Q: What does optB88-vdW give for PdCu5 in Cmmm?
A: The mean density of states in a window of roughly ±0.2 eV centred on EF is 0.293 states/eV per atom.

Task: estimate the HSE06 result for a two-dimensional (2D) nanosheet of CdI₂ (cadmium(II) iodide).
Answer: computed maximum bandgap in the neighbourhood of the Fermi energy 3.481 eV and computed HOMO-LUMO energy gap ΔEHL 3.481 eV

Q: What does HSE06 give for Ta substituting for Nb (site 1 of 2) in NbIr in Pmma (1 in 12)?
A: The mean density of states in a window of roughly ±0.4 eV centred on EF is 0.675 states/eV per atom.

Q: What does HSE06 give for Cs2TeCl4Br2 in I4/mmm?
A: The volume is 36.2 Å³ per atom.

Q: What does PBEsol give for Rh2Te in P31m?
A: The mean density of states in a window of roughly ±0.4 eV centred on EF is 0.677 states/eV per atom.

Task: estimate the HSE06 result for the (110) surface of TiNb in Pm-3m (9.1 Å film).
Answer: computed band gap 0.00 eV

Task: estimate the optB88-vdW result for a neutral Sn vacancy in MgZn3Sn2O8 in C2/m (28-atom cell).
Answer: cell spin magnetic moment 4.001 μ_B and highest spin moment of any atom 0.635 μ_B

Task: estimate the PBEsol result for a Fe_Zn center in 2H-zinc(II) selenide (5.56% Fe-doped).
Answer: cell spin magnetic moment 4 μ_B and highest spin moment of any atom 3.190 μ_B

Task: estimate the WC result for a (100) slab of Na₃H₂I in Immm (d_slab = 8.6 Å).
Answer: IP 4.85 eV

Q: What does r²SCAN-L give for Cs₂Mg₂Zn₆As₃P₃ in C2 (remark: doubtful: it includes the strain energy of another functional's geometry)?
A: The energy of mixing ΔE_mix (reference states: CsMgZn₃As₃ and CsMgZn₃P₃, both in space group Pmm2) is 1.728 meV atom⁻¹.

Task: estimate the PBEsol result for MgCdAgCu in F222 (remark: doubtful: the cell and its end members may not have kept one structure).
Answer: energy of mixing ΔE_mix (reference states: MgAg₂Cu and MgCd₂Cu, both in space group I4/mmm) -23.53 meV atom⁻¹

Q: What does r²SCAN+D3(BJ)-ATM give for ScHf₂Ga₉ in P4/mmm?
A: The mean density of states in a window of roughly ±0.4 eV centred on EF is 0.318 states/eV per atom.

Task: estimate the vdW-DF2 result for the (101) surface of Ir3Si in I4/mcm (6.6 Å film).
Answer: work function φ 5.13 eV

Task: estimate the HSE06 result for a (010) slab of AgSnCrSe₃ in Cmcm (d_slab = 21.5 Å).
Answer: highest spin moment of any atom 3.070 μ_B

Task: estimate the SOGGA result for Cs2Sn2Cl5I in Amm2.
Answer: computed maximum bandgap in the neighbourhood of the Fermi energy 1.215 eV and computed HOMO-LUMO energy gap ΔEHL 1.215 eV

Task: estimate the LDA result for TaCoAl in P-62m.
Answer: mean density of states in a window of roughly ±0.4 eV centred on EF 0.646 states/eV per atom

Task: estimate the HSE06 result for Se substituting for S in a sheet of YSI (1 in 12).
Answer: electron affinity 3.51 eV

Q: What does WC give for the (001) surface of La5Pt2 in C2/c (3.6 Å film) (remark: doubtful: it includes the strain energy of another functional's geometry)?
A: The surface energy is 1.23 J/m².

Task: estimate the r2SCAN result for a (100) slab of NbW₈ in I4/mmm (d_slab = 9.5 Å).
Answer: surface energy 4.29 J/m²

Q: What does rev-vdW-DF2 give for Sc₂InAlN₄ in P4mm?
A: The computed minimum direct band gap is 0.417 eV.

Q: What does PBEsol give for a (100) film of CsCdAs (about 9 Å thick (on the ordered crystal's own axes), with P for the outermost As)?
A: The IP is 2.83 eV.

Task: estimate the BEEF-vdW result for a Hf_V center (site 2 of 4) in V₃S₅ in P-1 (1-in-12 replacement).
Answer: mean density of states in a window of roughly ±0.4 eV centred on EF 0.594 states/eV per atom, spin polarization ratio near the Fermi energy 10.80 %, cell spin magnetic moment 5.772 μ_B and highest spin moment of any atom 1.614 μ_B

Q: What does PBEsol give for Zn substituting for In (next to 3 Pd, 2 Pt and 6 Ti) in Ti2PtPdIn2 in P-6m2 (1 in 12)?
A: The mean density of states in a window of roughly ±0.4 eV centred on EF is 0.702 states/eV per atom.

Q: What does r²SCAN+rVV10 give for a (001) slab of TiVGe in P4/nmm (d_slab = 14.0 Å)?
A: The surface energy is 2.19 J/m².